amorphous InGaZnO₄ quenched at 3 K/ps, O atom (bonded to 2 In and 1 Ga; 3.99 Å from the defect) at an O vacancy holding one H (charge -1; as H on metal; the missing O was bonded to 1 In, 1 Ga and 2 Zn; nearest metals Ga at 1.2 Å, Ga at 1.7 Å, Ga at 2.8 Å, Zn at 3.0 Å and In at 3.3 Å) by DFT (r2SCAN) (remark: not checked against measurements; a learned potential made the glass; it may ionize in a larger cell; metals trap two of the electrons, and in HSE06 such forms are almost never as stable as charge +1; without the cell's charged background, about 0.2 eV higher per unit of positive charge; with the core hole its sign may differ) => O 1s XPS binding energy shift (initial-state approximation) referenced to the mean of all O sites in the defect-free film -0.39 eV, initial-state O 1s core-level binding energy shift relative to the same atom in the defect-free structure 0.10 eV